First-principles data

r2SCAN predicts that monoclinic K₂ScSbTeS₃ (Pm) has an electron band mass of 0.45 m_e.